First-principles data

crystal	system	method	remark	result
wz-Al0.75Sc0.25N with a cation-site Ga concentration of 8.33%	zero pressure, one Al32Sc12Ga4N48 SQS	r²SCAN	-	lattice constant a 3.227 Å; lattice constant c 5.039 Å
P-4m2 phase of Si3Ge with indium substituted for 1.04% of its silicon atoms (3.8×10²⁰ dopants per cm³)	ordered alloy, periodic array of neutral dopants, site beside 2 Si and 2 Ge, at the undoped r2SCAN lattice, site symmetry mm2, no spin-orbit coupling	LAK on r2SCAN geometries	not checked against measurements; another form is close in energy, and other methods may prefer it	shift on doping of the lowest level into which the valence band edge splits -0.425 eV; spectral weight of the lowest level into which the valence band edge splits 7 %; shift on doping of the second-lowest level into which the valence band edge splits -0.332 eV; spectral weight of the second-lowest level into which the valence band edge splits 12 %; shift on doping of the third-lowest level into which the valence band edge splits 0.116 eV; spectral weight of the third-lowest level into which the valence band edge splits 42 %
In-Ga-Zn oxide (amorphous, 4:2:3 metal atomic ratio)	In atom (bonded to 6 O; 2.79 Å from the defect) at interstitial H (charge +1; as a hydroxyl; nearest metals Zn at 2.4 Å, Zn at 2.5 Å, Ga at 2.6 Å, In at 2.7 Å and In at 2.8 Å)	r²SCAN	not checked against measurements; a learned potential made the glass; without the cell's charged background, about 0.2 eV higher per unit of positive charge; with the core hole its sign may differ	initial-state In 1s binding-energy shift (relative to its element's mean in the defect-free film) 0.05 eV; initial-state In 1s binding-energy shift (relative to the same atom without the defect) 0.25 eV
gas-phase dissociative ionization e⁻ + PH(NHMe)2 → P(NHMe)2 + H⁺ + 2 e⁻	-	r2SCAN-D4//ωB97X-D3(BJ)	not checked against measurements	thermochemical threshold energy at 0 K 16.74 eV